{"compound": "Ti3N4", "space_group": "C2/m", "method": "r²SCAN", "average Ti-site bond length (6 nearest neighbors) [Å]": 2.069}